Calculated properties

Within HSE06+SOC, n-type conduction in AgCuTiTe3 (C2/m, monoclinic) is found to have an absolute Seebeck coefficient S(T = 300 K) at doping level N = 1e+18 cm⁻³ of -569 μV K⁻¹, an absolute Seebeck coefficient S(T = 300 K) at doping level N = 1e+19 cm⁻³ of -371 μV K⁻¹, an absolute Seebeck coefficient S(T = 300 K) at doping level N = 1e+20 cm⁻³ of -175 μV K⁻¹ and an absolute Seebeck coefficient S(T = 300 K) at doping level N = 1e+21 cm⁻³ of -18 μV K⁻¹. N-type conduction in Zn2In2S5 (P63mc, hexagonal) was studied in HSE06+SOC, where its absolute Seebeck coefficient S(T = 300 K) at doping level N = 1e+18 cm⁻³ equals -301 μV K⁻¹, its absolute Seebeck coefficient S(T = 300 K) at doping level N = 1e+19 cm⁻³ equals -129 μV K⁻¹ and its absolute Seebeck coefficient S(T = 300 K) at doping level N = 1e+20 cm⁻³ equals -29 μV K⁻¹. P-type transport in CaNbO4 (P-1, triclinic) was studied in HSE06+SOC (remark: The holes are so heavy that they may hop rather than move in bands, which the calculation assumes), where its absolute Seebeck coefficient S(T = 300 K) at doping level N = 1e+18 cm⁻³ equals 768 μV K⁻¹, its absolute Seebeck coefficient S(T = 300 K) at doping level N = 1e+19 cm⁻³ equals 570 μV K⁻¹, its absolute Seebeck coefficient S(T = 300 K) at doping level N = 1e+20 cm⁻³ equals 371 μV K⁻¹ and its absolute Seebeck coefficient S(T = 300 K) at doping level N = 1e+21 cm⁻³ equals 171 μV K⁻¹. Within HSE06+SOC, electrons in CaBi4S7 (Cm) is found to have an absolute Seebeck coefficient S(T = 300 K) at doping level N = 1e+18 cm⁻³ of -388 μV K⁻¹, an absolute Seebeck coefficient S(T = 300 K) at doping level N = 1e+19 cm⁻³ of -200 μV K⁻¹ and an absolute Seebeck coefficient S(T = 300 K) at doping level N = 1e+20 cm⁻³ of -54 μV K⁻¹.